Calculated properties

| Compound | Symmetry | Method | Result |
|---|---|---|---|
| Pt₃PdLa₃ | Imm2, orthorhombic | r2SCAN | principal EFG component Vzz at the Pd site 12.0 ×10²¹ V/m²; asymmetry parameter η of the Pd EFG tensor 0.52; magnitude of e²qQ/h at the Pd site 192 MHz; highest Pd NQR frequency 54.9 MHz |
| CaScSb | P4/nmm | r2SCAN+rVV10 | nearest-neighbour bond length d(Sc–Sb) 3.05 angstrom; nearest-neighbour bond length d(Ca–Sb) 3.24 angstrom |
| Ti₂HfLi₆N₆ | P-3, trigonal | r2SCAN | mean atomic volume 9.3 Å³/atom |
| layered antiperovskite Li₇O₂Br₃ | - | r2SCAN shifted to the HSE06 gap | direct absorption onset at α = 1 μm⁻¹ 6.23 eV; calculated absorption onset relative to the band gap 0.29 eV; direct absorption onset at α = 10 μm⁻¹ 6.39 eV; α at 589 nm (direct transitions only) 0.00 per μm; maximum theoretical PV efficiency for a 0.5-micrometer-thick absorber (direct absorption only) 0.0 % |